Cu₂BeTiSe₄ in I-4 (temperature: 300) was studied in Boltzmann equation in PET-MAD, on a structure that the potential relaxed and DFT didn't, where its average phonon thermal conductivity at room temperature from Boltzmann transport with an ML potential equals 3.20 W/mK, its highest principal lattice thermal conductivity at room temperature from the Peierls–Boltzmann equation with a machine-learned force field equals 3.39 W/mK, its lattice thermal conductivity along the least conductive direction at room temperature (BTE, machine-learned potential) equals 3.11 W/mK, its MLIP-based Boltzmann-transport lattice thermal conductivity anisotropy (highest/lowest direction) at room temperature equals 1.09, its average lattice thermal conductivity without isotope scattering at room temperature from the Boltzmann transport equation with a machine-learned interatomic potential equals 3.24 W/mK and its average phonon linewidth-to-frequency ratio at room temperature from the Boltzmann transport equation with a machine-learned interatomic potential equals 1.80 %.